{"compound": "Si-terminated fluorite NiSi2(111) under a monolayer of hexagonal BN", "system": "cleaved so that the top layer lies 0.78 Å above the next layer, (Ni), surface cell of 151 Å²", "method": "r²SCAN", "remark": "not checked against measurements", "k∥-conserving fraction of electron reflection": 1, "probability of electron reflection into another band": 0.23}
{"compound": "F/PdSi(010), MnP-type substrate, one adsorbed F atom per cell", "system": "slab cell with in-plane area A = 137 Å^2", "method": "r²SCAN", "remark": "not checked against measurements", "k∥-conserving fraction of electron reflection": 0.75, "probability of electron reflection into another band": 0.42}
{"compound": "fcc Ir(111) surface covered by a thin SiO2 layer quenched from the melt", "system": "38×10¹⁴ atoms/cm² in the layer, 2-sample average, 102 Å² lateral cell", "method": "r²SCAN", "remark": "not checked against measurements; a learned potential made the layer", "k∥-conserving fraction of electron reflection": 0.45, "probability of electron reflection into another band": 0.48}
{"compound": "CsCl-type RuAl(110) with one adsorbed O atom per cell", "system": "101 Å² surface cell", "method": "r²SCAN", "remark": "not checked against measurements", "k∥-conserving fraction of electron reflection": 0.71, "probability of electron reflection into another band": 0.37}